Computed values

With RPBE on rescaled rev-vdW-DF2 geometries, we obtain for Sb_Si in NiSi(010) (Ni/Si-terminated, site depth 5.0 Å) (b < a < c setting) (remark: the same calculation in rev-vdW-DF2 missed its lab check on pure metals) a ΔE_sub (Sb from SbH3(g) − 3/2 H2(g), Si to Si(s)) of 0.55 eV.
With HSE06 on r2SCAN geometries, we obtain for an O atom (bonded to 4 In; 2.94 Å from the defect) at interstitial H (charge -1; as H on metal; nearest metals In at 1.8 Å, In at 1.9 Å, In at 2.1 Å, Zn at 3.1 Å and In at 3.4 Å) in non-crystalline In-Zn oxide of metal composition In:Zn = 5:1 (remark: such values missed their lab check; a learned potential made the glass; the structure isn't a minimum in HSE06; usually not the lowest form at this charge; the sign means little, as η is near 1) a nuclear quadrupole coupling constant C_Q of ¹⁷O of -2.62 MHz.